Simulation summary

With r2SCAN, we obtain for LiCa2SbO (P4/mmm) a heat of formation of -1.91 eV/atom.

With HSE06, we obtain for ZnMg<sub>2</sub>O<sub>3</sub> (Immm) a heat of formation of -2.38 eV/atom.

With PET-OMat-S (machine-learned potential), we obtain for CuLa<sub>3</sub>N (P4/mmm) a heat of formation of -0.62 eV/atom.

Calculations on PdTi<sub>2</sub>Mg<sub>2</sub> (I4/mmm) with PET-OMAD-S (machine-learned potential) yield a heat of formation of -0.11 eV/atom.